We ran r2SCAN on a Ga atom (bonded to 4 O; 3.96 Å from the defect) at interstitial H (charge -1; as H on metal; nearest metals In at 1.7 Å, Ga at 3.1 Å, Ga at 3.5 Å, Zn at 3.7 Å and Ga at 3.7 Å) in low-density non-crystalline InGaZnO$_4$ (mass density 5.24 g/cm³) (remark: not checked against measurements; a learned potential made the glass; usually not the lowest form at this charge; without the cell's charged background, about 0.2 eV higher per unit of positive charge; with the core hole its sign may differ) and found that its initial-state Ga 1s core-level binding energy shift relative to the Ga average in the defect-free film is -0.39 eV and its Ga 1s BE shift (initial state only, same atom, defective minus pristine) is -0.05 eV.